Computed values

Calculations on BAs in F-43m, #216 (relaxed [100] tensile loading at a fixed hydrostatic pressure of 4 GPa, with the pressurized crystal as the stress and strain reference) with DFT-r2SCAN yield an enthalpy per atom at 30% tensile strain relative to zero strain of 854.4 meV atom⁻¹, an enthalpy per atom at 32.5% tensile strain relative to zero strain of 970.3 meV atom⁻¹, an enthalpy per atom at 35% tensile strain relative to zero strain of 1085.4 meV atom⁻¹ and an enthalpy per atom at 37.5% tensile strain relative to zero strain of 1196.9 meV atom⁻¹.